DFT results

TaReSi (space group Ima2, orthorhombic), r2SCAN structure, axes c < a < b; DFT-r2SCAN; ballistic conductance per unit area across the (001) plane 0.114 ×10¹⁵ S/m²; ballistic conductance per unit area across the (100) plane 0.150 ×10¹⁵ S/m²; ballistic conductance per unit area across the (010) plane 0.165 ×10¹⁵ S/m²; ballistic conductance per unit area across the (110) plane 0.157 ×10¹⁵ S/m²; ballistic conductance per unit area across the (101) plane 0.151 ×10¹⁵ S/m²; ballistic conductance per unit area across the (011) plane 0.139 ×10¹⁵ S/m²
MoPt (space group Pmma, orthorhombic); DFT-PBEsol (remark: not checked against measurements); ballistic conductance per unit area across the (001) plane 0.522 ×10¹⁵ S/m²; ballistic conductance per unit area across the (100) plane 0.824 ×10¹⁵ S/m²; ballistic conductance per unit area across the (010) plane 0.866 ×10¹⁵ S/m²; ballistic conductance per unit area across the (110) plane 0.933 ×10¹⁵ S/m²; ballistic conductance per unit area across the (101) plane 0.745 ×10¹⁵ S/m²; ballistic conductance per unit area across the (011) plane 0.842 ×10¹⁵ S/m²
NaTl-type LiZn (space group Fd-3m, cubic), r2SCAN structure; DFT-r2SCAN; ballistic conductance per unit area across the (001) plane 0.893 ×10¹⁵ S/m²; ballistic conductance per unit area across the (110) plane 0.867 ×10¹⁵ S/m²; ballistic conductance per unit area across the (111) plane 0.895 ×10¹⁵ S/m²
CaHg2 (space group P6/mmm, hexagonal), r2SCAN structure; DFT-HSE06; ballistic conductance per unit area across the (0001) plane 0.508 ×10¹⁵ S/m²; ballistic conductance per unit area across the (10-10) plane 0.446 ×10¹⁵ S/m²; ballistic conductance per unit area across the (11-20) plane 0.459 ×10¹⁵ S/m²; ballistic conductance per unit area across the (10-11) plane 0.518 ×10¹⁵ S/m²
double hexagonal close-packed La, r2SCAN structure; DFT-HSE06 (remark: the structure isn't fully relaxed; the lattice has imaginary phonons at 295 K in one or more functionals); ballistic conductance per unit area across the (0001) plane 0.619 ×10¹⁵ S/m²; ballistic conductance per unit area across the (10-10) plane 0.554 ×10¹⁵ S/m²; ballistic conductance per unit area across the (11-20) plane 0.554 ×10¹⁵ S/m²; ballistic conductance per unit area across the (10-11) plane 0.568 ×10¹⁵ S/m²
LuRuB2 (space group Pnma), r2SCAN structure, axes b < a < c; DFT-PBEsol; ballistic conductance per unit area across the (111) plane 0.364 ×10¹⁵ S/m²
BaCu2P4 (space group Fddd, orthorhombic), r2SCAN structure, axes a < b < c; LAK; ballistic conductance per unit area across the (111) plane 0.0501 ×10¹⁵ S/m²
CsCl-type LuZn, r2SCAN structure; DFT-HSE06; ballistic conductance per unit area across the (001) plane 0.621 ×10¹⁵ S/m²; ballistic conductance per unit area across the (110) plane 0.700 ×10¹⁵ S/m²; ballistic conductance per unit area across the (111) plane 0.713 ×10¹⁵ S/m²
Mo6SbS8 (space group R-3, rhombohedral), r2SCAN structure; DFT-r2SCAN; ballistic conductance per unit area across the (0001) plane 0.240 ×10¹⁵ S/m²; ballistic conductance per unit area across the (10-10) plane 0.130 ×10¹⁵ S/m²; ballistic conductance per unit area across the (11-20) plane 0.129 ×10¹⁵ S/m²; ballistic conductance per unit area across the (10-11) plane 0.174 ×10¹⁵ S/m²
LaMgSi2 (space group I41/amd, tetragonal), r2SCAN structure; DFT-PBEsol; ballistic conductance per unit area across the (001) plane 0.141 ×10¹⁵ S/m²; ballistic conductance per unit area across the (100) plane 0.252 ×10¹⁵ S/m²; ballistic conductance per unit area across the (110) plane 0.250 ×10¹⁵ S/m²; ballistic conductance per unit area across the (101) plane 0.253 ×10¹⁵ S/m²; ballistic conductance per unit area across the (111) plane 0.250 ×10¹⁵ S/m²
D022 Al3Hf, D022 structure; RPBE (remark: not checked against measurements); ballistic conductance per unit area across the (001) plane 0.461 ×10¹⁵ S/m²; ballistic conductance per unit area across the (100) plane 0.511 ×10¹⁵ S/m²; ballistic conductance per unit area across the (110) plane 0.455 ×10¹⁵ S/m²; ballistic conductance per unit area across the (101) plane 0.505 ×10¹⁵ S/m²; ballistic conductance per unit area across the (111) plane 0.463 ×10¹⁵ S/m²; average Sharvin conductance per unit area over all plane orientations 0.483 ×10¹⁵ S/m²
LuOs2 (space group P63/mmc, hexagonal), r2SCAN structure; LAK; ballistic conductance per unit area across the (0001) plane 0.898 ×10¹⁵ S/m²; ballistic conductance per unit area across the (10-10) plane 0.498 ×10¹⁵ S/m²; ballistic conductance per unit area across the (11-20) plane 0.508 ×10¹⁵ S/m²; ballistic conductance per unit area across the (10-11) plane 0.668 ×10¹⁵ S/m²
Sc2Ni2Sn (space group P4/mbm, tetragonal), r2SCAN structure; r2SCAN + spin-orbit coupling; ballistic conductance per unit area across the (001) plane 0.766 ×10¹⁵ S/m²; ballistic conductance per unit area across the (100) plane 0.432 ×10¹⁵ S/m²; ballistic conductance per unit area across the (110) plane 0.413 ×10¹⁵ S/m²; ballistic conductance per unit area across the (101) plane 0.759 ×10¹⁵ S/m²; ballistic conductance per unit area across the (111) plane 0.737 ×10¹⁵ S/m²
B2 CuZn, r2SCAN structure; DFT-HSE06; ballistic conductance per unit area across the (001) plane 1.05 ×10¹⁵ S/m²; ballistic conductance per unit area across the (110) plane 1.03 ×10¹⁵ S/m²; ballistic conductance per unit area across the (111) plane 1.10 ×10¹⁵ S/m²
Y2Pt (space group Pnma, orthorhombic), r2SCAN structure, axes b < a < c; DFT-r2SCAN; ballistic conductance per unit area across the (001) plane 0.338 ×10¹⁵ S/m²; ballistic conductance per unit area across the (100) plane 0.253 ×10¹⁵ S/m²; ballistic conductance per unit area across the (010) plane 0.446 ×10¹⁵ S/m²; ballistic conductance per unit area across the (110) plane 0.398 ×10¹⁵ S/m²; ballistic conductance per unit area across the (101) plane 0.288 ×10¹⁵ S/m²; ballistic conductance per unit area across the (011) plane 0.424 ×10¹⁵ S/m²
NbReSi (space group P-62m, hexagonal), r2SCAN structure; DFT-PBEsol; ballistic conductance per unit area across the (0001) plane 0.568 ×10¹⁵ S/m²; ballistic conductance per unit area across the (10-10) plane 0.324 ×10¹⁵ S/m²; ballistic conductance per unit area across the (11-20) plane 0.323 ×10¹⁵ S/m²; ballistic conductance per unit area across the (10-11) plane 0.522 ×10¹⁵ S/m²